amorphous Al2O3 with 7.2 OH per 100 Å² of surface, diethylzinc adsorbed on a full inhibitor layer of (dimethylamino)trimethylsilane (bound by SiMe3(NMe2) + H* → SiC3H9* + C2H7N; 2.7 per nm²), less one molecule per cell,, 1.11 nm² supercell by r²SCAN+rVV10 (remark: one patch of a glass that a learned potential made; the slab has a lower form) -> d_min(Zn_molecule–O_surface) 2.18 angstrom, elevation of the precursor's Zn above the highest non-hydrogen atom of the undisturbed layer -1.8 angstrom, Bader net charge of the adsorbate -0.03 e